DFT results

r2SCAN+rVV10 run on Hf1 S1 Se7 Sn3 (Cm, no. 8), uniaxial [010] strain of +0.5% finished: maximum distance from Sn to its first-shell neighbors = 2.763 Å, mean transverse normal strain = -0.146 %
DFT (LDA) run on graphite (C) (P63/mmc), +1.5% uniaxial strain along [1-100] finished: optical reflectivity at a wavelength of 589 nm = 28.61 %, RI at 589 nm = 2.607, imaginary refractive index (589 nm) = 1.264, RI at 193 nm = 0.919, imaginary refractive index (193 nm) = 0.443; vs experiment: unstrained C (graphite, P63/mmc): refractive index = 2.5 (at 589 nm)